According to HISS, C34H20F4O2 in P-1, No. 2 (at 3 gigapascals) (remark: doubtful) has an orientationally averaged effective hole mass (harmonic average) of 1.468 m_e.
According to hybrid DFT (HSE06), KGdSeS in P2/m, No. 10 has an orientationally averaged effective hole mass (harmonic average) of 0.459 m_e, a Hill shear modulus of 25.96 GPa, an E_Hill of 64.06 GPa, a largest atomic spin magnetic moment of 7.025 Bohr magnetons, a VRH Poisson's ratio of 0.234 and a longitudinal sound velocity v_l (polycrystalline) of 4.071 km s⁻¹.
According to rMGGAC, C2H6Zn in P21/c, No. 14 (at 1 gigapascals) (remark: doubtful) has an orientationally averaged effective hole mass (harmonic average) of 2.229 m_e.
According to PBEsol+D3, ilmenite-type ZnSiO3 in R-3, No. 148 (+2% biaxial strain parallel to (10-10), zero out-of-plane strain) (remark: doubtful) has an orientationally averaged effective hole mass (harmonic average) of 1.775 m_e.
According to DFT (r2SCAN), K2SI3Br3 in Fmm2, No. 42 (remark: doubtful) has an orientationally averaged effective hole mass (harmonic average) of 0.805 m_e.
At the DFT (r2SCAN) level, BeCuGaSe3 in Cc, No. 9 (+1% biaxial strain parallel to (001), zero out-of-plane strain) (remark: doubtful) shows an orientationally averaged effective hole mass (harmonic average) of 0.441 m_e.
At the DFT-PBEsol level, monoclinic Cu2SiS3 in Cc (at 10 GPa) shows an orientationally averaged effective hole mass (harmonic average) of 0.556 m_e.
At the rev-vdW-DF2 level, 1T-HfS2 in P-3m1 shows an orientationally averaged effective hole mass (harmonic average) of 0.708 m_e.
At the DFT-PBEsol level, Hf2Ni2AlAs in I-42d, No. 122 (uniaxially strained by -1% along [001]) shows an orientationally averaged effective hole mass (harmonic average) of 0.482 m_e, a strain energy E_s of 1.072 meV per atom and a stress along the uniaxial loading direction (positive for tension) of -2.105 GPa.
At the SCAN+rVV10 level, Ga2AlSb2P in Imm2 shows an orientationally averaged effective hole mass (harmonic average) of 0.138 m_e.
According to MS-PBEl, AlPS2Se2 in P1, No. 1 has an orientationally averaged effective hole mass (harmonic average) of 1.219 m_e.
At the rVV10 level, C18H4Cl4N4S4 in P-1, No. 2 shows an orientationally averaged effective hole mass (harmonic average) of 1.173 m_e.
At the HLE17 level, ScTiTaO6 in P-31c, No. 163 shows an orientationally averaged effective hole mass (harmonic average) of 1.389 m_e.
At the OFR2 level, Rb2CaSe2O8 in R-3m, No. 166 (in the Rb2PbSe2O8 lattice) (remark: doubtful) shows an orientationally averaged effective hole mass (harmonic average) of 5.119 m_e.
According to DFT-PBEsol, GaB2N2P in P3m1, No. 156 (remark: doubtful: the gap is so narrow that the bands may be inverted) has an orientationally averaged effective hole mass (harmonic average) of 0.380 m_e.
According to DFT (r2SCAN), BiTlF6 in Fm-3m, No. 225 (uniaxially strained by -1.2% along [001]) (remark: doubtful) has an orientationally averaged effective hole mass (harmonic average) of 0.722 m_e.